formula; symmetry; theory; remark; energy of formation [eV per atom]
SiSn; Pnnm; LAK; doubtful: it includes the strain energy of another functional's geometry; 0.16
Ca8Mg2In; Imm2; GGA-PBEsol; -; -0.11
Cr5Ir; P4/mmm; optB88-vdW; doubtful: it includes the strain energy of another functional's geometry; 0.02
MgNbCo2; Fm-3m; r²SCAN+rVV10; -; -0.02